DFT results

The band of the bend of OH bonded to two Hf (the 4th highest in wavenumber of 5 such; one mode per cell) at the reacting site after the step O-H* + O-HfCl3* → (O)2HfCl2* + HCl (earlier: HfCl4 binds at O-H and loses Cl as HCl) on amorphous HfO2 slab bearing 6.7 OH per square nanometer of surface (1.2 nm² cell) was studied in rev-vdW-DF2 (remark: such values missed their lab check in r2SCAN+rVV10; one small patch, and a learned potential made the glass; the product may have lower forms), where its harmonic wavenumber equals 740 cm-1.